Simulation summary

monoclinic LiAlTeSe (Cc, #9) / r2SCAN+rVV10 / computed minimum direct band gap: 2.87 eV / computed SOC-corrected band gap: 2.74 eV
tetragonal Ba<sub>3</sub>GaO<sub>4</sub>F (I4/mcm, #140) / hybrid DFT (HSE06) / computed VBM–CBM gap: 5.67 eV
gamma-molybdenum monocarbide / DFT (r2SCAN) / 400–700 nm absorption cross section per volume of a sphere in water in the small-particle limit: 5.5 μm²/μm³ / 700–1350 nm absorption cross section per volume of a sphere in water in the small-particle limit: 3.2 μm²/μm³
orthorhombic Ti<sub>2</sub>IrPt<sub>5</sub> (Pbam, #55) / DFT (r2SCAN) / titanium 3d occupation number per atom: 2.8 / E<sub>F</sub>-referenced center of mass of the occupied Ti 3d partial DOS: -3.25 eV / iridium 5d occupation number per atom: 8.0 / E<sub>F</sub>-referenced center of mass of the occupied Ir 5d partial DOS: -3.38 eV / platinum 5d occupation number per atom: 8.9 / E<sub>F</sub>-referenced center of mass of the occupied Pt 5d partial DOS: -4.08 eV
PdPtCuSb (F-43m) / DFT (r2SCAN) / formation energy per atom: -0.23 eV per atom
rhombohedral rhodium(III) fluoride (R-3c, #167) / GW (G0W0 from r2SCAN) / computed minimum direct band gap: 2.99 eV / quasiparticle renormalization factor Z at the VBM: 0.67 / QP renormalization factor Z<sub>CBM</sub>: 0.69 / computed SOC-corrected band gap: 2.88 eV / computed E<sub>g</sub>^dir (with SOC): 2.95 eV
monoclinic Ag<sub>2</sub>Ru<sub>2</sub>O<sub>7</sub> (C2/m, #12) / DFT (r2SCAN) / m<sub>h</sub>* at 4° from [10−1]: 1.3 m₀ / effective mass of holes in the b direction: 3.2 m₀ / m<sub>h</sub>* at 3° from [101]: 5.1 m₀
KHCO2 (Cmcm) / DFT (r2SCAN) / energy offset between the first and second valence bands: 0.00 eV